Simulation summary

a Mo vacancy near the interface of h-BN on monolayer MoS2, 3.1 Å into the monolayer MoS2 from interface 2, at a site bonded to 6 S by HSE06+D3(BJ) (remark: one site in one model; the carrier is trapped on other atoms nearby) -> net spin moment of the cell at charge +1 1 Bohr magnetons, shortest S···S separation across the vacancy, charge state +1 2.07 Å, maximum Hirshfeld spin moment on a single atom (Mo), charge state +1 0.46 Bohr magnetons
oxygen vacancy (V_O) close to the interface between amorphous HfO2 and amorphous InGaZn4O7, site with 1 Hf, 1 In and 2 Zn neighbors in amorphous InGaZn4O7, 0.9 Å away from interface 2 by HSE06 (remark: one site in one model) -> net spin moment of the cell at charge 0 0.00 Bohr magnetons, minimum cross-vacancy Zn-In distance, q = 0 2.67 Å
Ga2In≡As• dangling-bond center near the Al2O3/In0.5Ga0.5As(110) interface, 0.6 Å into the In0.5Ga0.5As from interface 1, its upper (110) face against Al2O3 by HSE06 (remark: one site in one model; the defect moves or rebonds away from this site; a charge may be bound only by the small cell) -> net spin moment of the cell at charge 0 1 Bohr magnetons, minimum bond length at the As atom (As–Al bond), charge state 0 2.446 Å, Q(As) from IAO analysis, charge state 0 -0.26 e, maximum Hirshfeld spin moment on a single atom (As), charge state 0 0.69 Bohr magnetons
model 2 of the a-SiO2/a-InGaZnO4 interface with a nearby O vacancy and added N, at a depth of 1.7 Å in amorphous SiO2 from interface 1 by HSE06 (remark: one site in one model) -> net spin moment of the cell at charge +3 0.00 Bohr magnetons, minimum bond length at the N atom (N–O bond), charge state +3 1.188 Å, Q(N) from IAO analysis, charge state +3 -0.12 e
near-interface Si dangling bond with two O and one Si back-bonds at SiO2 on Si(111), at a depth of 1.4 Å in amorphous SiO2 from interface 1 by HSE06 (remark: one site in one model) -> net spin moment of the cell at charge -1 0.00 Bohr magnetons, minimum bond length at the Si atom (Si–O bond), charge state -1 1.708 Å, Q(Si) from IAO analysis, charge state -1 0.69 e, maximum Hirshfeld spin moment on a single atom (Si), charge state -1 -0.12 Bohr magnetons
Si dangling bond (backed by three O) with added SH near the interface of SiO2 on the polar faces of 4H-SiC, 4.6 Å into the amorphous SiO2 from interface 1, the Si face (0001) of 4H-SiC against SiO2 by HSE06 (remark: one site in one model) -> net spin moment of the cell at charge 0 0.00 Bohr magnetons
an O vacancy with added 2 H near the interface of amorphous Al2O3 on amorphous InGaZnO4, 5.1 Å into the amorphous Al2O3 from interface 1 by HSE06 (remark: one site in one model) -> net spin moment of the cell at charge +2 0.00 Bohr magnetons
free-standing pristine monolayer 1H-WSe2, in a periodic sheet of 81 atoms by r2SCAN+rVV10 -> total spin magnetic moment 0.00 Bohr magnetons, radius of the widest straight channel through the sheet (to the nuclei) 1.91 Å